First-principles data

Formula; Space group; Method; Result
SmInS3; Pmc21; derived from perturbation theory for the dielectric response (r2SCAN); "largest principal refractive index 2.73; ⟨Z*⟩(In) 3.37 e"
orthorhombic Ba₂InSbSe₅; Cmc2₁; derived from perturbation theory for the dielectric response (r2SCAN); "largest principal refractive index 2.99; ⟨Z*⟩(In) 2.75 e"
SbAsTe3; C2/m; derived from perturbation theory for the dielectric response (r2SCAN); "largest principal refractive index 6.68; ⟨Z*⟩(Sb) 6.46 e"
rhombohedral LaBi₃Te₆; R3m; derived from perturbation theory for the dielectric response (r2SCAN); "largest principal refractive index 4.53; ⟨Z*⟩(Bi) 5.38 e"
monoclinic Bi₃SbTe₆; P2₁/m; derived from perturbation theory for the dielectric response (r2SCAN); "largest principal refractive index 5.00; ⟨Z*⟩(Bi) 5.05 e"
orthorhombic YInSe₃; Pnma; derived from perturbation theory for the dielectric response (r2SCAN); "largest principal refractive index 3.22; ⟨Z*⟩(In) 3.89 e"